Simulation summary

bare Si(001) slab with the (2×1) reconstruction, band of the symmetric Si-Cl stretch of Cl bonded to Si (mixed with the skeletal bend at SiH bonded to C and two Cl; one mode per cell) at the reacting site after the step SiH2Cl2(g) → SiHCl2* + H* (at the two atoms of one dimer (bare Si and bare C)), 2.4 nm² cell
functional: r2SCAN+rVV10
remark: the product may have lower forms
mean bond length ⟨r⟩ of the stretching bonds: 2.052 Å
Cartesian spring constant between the bonded atoms along the internuclear axis: 13.9 eV/Å²
assigned motion's contribution to the vibrational band: 70 %

hydroxylated α-cristobalite SiO2(101) (single silanols, 4.9 OH/nm²), band of the symmetric C-H stretch of CH2 bonded to C and N (the higher in wavenumber of 2 such; one mode per cell) at the reacting site after the step O-H* + Hf(NEtMe)4 → O-Hf(NEtMe)3* + HNEtMe, 1.6 nm² cell
functional: r2SCAN+rVV10
remark: the product may have lower forms
mean bond length ⟨r⟩ of the stretching bonds: 1.100 Å
Cartesian spring constant between the bonded atoms along the internuclear axis: 27.8 eV/Å²

β-Si3N4(0001) with 6.0 NH2 and 6.0 NH per nm², band of the Si-N stretch of NH2 bonded to Si (mixed with the motion of the slab's own bonds; 2 modes per cell) at the reacting site before the step N-H* + HfCp(NMe2)3 → N-Hf(C5H5)(NMe2)2* + HNMe2, 1.5 nm² cell
functional: r2SCAN+rVV10
mean bond length ⟨r⟩ of the stretching bonds: 1.728 Å
Cartesian spring constant between the bonded atoms along the internuclear axis: 20.2 eV/Å²
assigned motion's contribution to the vibrational band: 69 %